According to HSE03, L12 Fe<sub>3</sub>Ga has a lowest q = 0 optical phonon frequency ν<sub>opt</sub> (minus sign if imaginary) of 191.2 cm^-1. At the HSE06 level, CuCd2GaSe4 [I-4] (-3.6% biaxial strain in the (110) plane, other dimensions held) shows a lowest q = 0 optical phonon frequency ν<sub>opt</sub> (minus sign if imaginary) of 41.04 cm^-1. At the r²SCAN+SOC level, awaruite (Ni<sub>3</sub>Fe) shows an electronic DOS in a window of about ±0.2 eV centered on the Fermi energy of 0.581 states/eV per atom, a largest on-site spin moment of 3.170 μB and a maximum magnitude of the site-projected orbital moment of 0.047 μB. In experiments on it, the ordered moment is 2.99 μB (Cu3Au type, for Fe, ordered state). At the HSE06 level, Al2 Ga1 P3 [Imm2] (ε<sub>biax</sub> = +3% in the (001) plane) shows a computed band gap of 1.94 eV. According to PBEsol, Ti4AsInN2 [P-6m2] has an electron-phonon resistivity at 300 K of 38.6 μΩ cm. At the LDA level, Cu2 Ge1 S2 Se1 [Imm2] (ε<sub>biax</sub> = -1% in the (001) plane) shows an electronic DOS in a window of about ±0.2 eV centered on the Fermi energy of 0.049 states/eV per atom, an E(ε) − E(0) of 1.129 meV atom⁻¹ and an avg. in-plane stress (+ = tension) of -0.984 GPa. According to PET-OMat-S (machine-learned potential), Ge3 Sr2 Zn1 [Cm] has an E<sub>form</sub> of -0.43 eV per atom. At the r2SCAN level, Ga4AsSb3 [P3m1] shows an electronic DOS in a window of about ±0.2 eV centered on the Fermi energy of 0.026 states/eV per atom. At the AM05 level, Al1 Zn3 [Cmmm] shows a Fermi velocity averaged over the Fermi surface of 13.88 10⁵ m/s, a Hill-averaged shear modulus G<sub>H</sub> of 44.31 GPa, a modulus of elasticity (Hill average) of 117.8 GPa, a Drude ħω_p (rms average over x, y and z) of 11.03 eV, a ρ<sub>0λ</sub> averaged over transport directions of 6.212 10⁻¹⁶ Ω m² and a transverse acoustic velocity v<sub>T</sub> in polycrystalline form of 2.603 km/s. According to PBEsol, Ba2 Nb2 O7 [C2/m] (+3% uniaxial strain parallel to [010]) has a lowest q = 0 optical phonon frequency ν<sub>opt</sub> (minus sign if imaginary) of 57.42 cm^-1, an average high-frequency dielectric constant of 3.340 and a long-wavelength refractive index n<sub>∞</sub> averaged over polarisation directions of 1.827. According to r²SCAN+SOC, Al2 Bi3 Ga3 Sb2 [C2] (ε<sub>biax</sub> = +1.6% in the (001) plane) has a computed band gap of 0.00 eV. At the vdW-DF2 level, Ge1 Mg3 O1 [Pm-3m] (remark: without LO-TO splitting) shows a highest optical phonon frequency at Γ of 383 cm^-1. According to PBEsol, Pd3 Si2 [R-3m] (ε<sub>biax</sub> = -1.2% in the (0001) plane) has an electronic DOS in a window of about ±0.2 eV centered on the Fermi energy of 0.465 states/eV per atom and an avg. in-plane stress (+ = tension) of -3.477 GPa. According to PBEsol, LuInAl2O6 [P-3m1] has a V/N of 11.1 Å^3/atom. According to r2SCAN, Ru2Rh4In5Ga [I4mm] (+2% uniaxial strain along [110]) (remark: without LO-TO splitting) has a highest optical phonon frequency at Γ of 231 cm^-1. According to r2SCAN, Al3 As5 Ga2 [R3m] has a V/N of 22.8 Å^3/atom. At the r²SCAN+rVV10 level, Ca1 Cs1 Rb1 Se4 Th1 [P2/m] shows an E<sub>form</sub> of -1.95 eV per atom. At the PBEsol level, ScInAl2N4 [C2/m] shows a Θ<sub>D</sub> (elastic) of 780.4 K. According to LDA, Mo1 Se2 [R-3m] has an electronic DOS in a window of about ±0.2 eV centered on the Fermi energy of 0.287 states/eV per atom and a Fermi velocity averaged over the Fermi surface of 3.852 10⁵ m/s. At the mBEEF level, Fe1 Mn2 Pb1 [P4/mmm] (remark: doubtful) shows a V/N of 16.9 Å^3/atom. According to HISS, Cd1 Mg2 Se4 Zn1 [Cm] has a bulk modulus B of 55 GPa. At the PBEsol+DMFT level, Mo2 Nb3 Ru1 [P4/mmm] (at the lattice parameters of V<sub>3</sub>Mo<sub>2</sub>Ru) shows a largest local d moment surviving at long times in the paramagnet of 0.070 μB, a maximum instantaneous local moment of a d shell of 1.705 μB and a quasiparticle mass enhancement of 1.091. At the HISS level, F3 O3 Rb3 W1 [R3] (remark: without LO-TO splitting) shows a highest optical phonon frequency at Γ of 972 cm^-1. According to N12, Ge1 Mg3 N1 [Pm-3m] has an electronic DOS in a window of about ±0.2 eV centered on the Fermi energy of 0.542 states/eV per atom.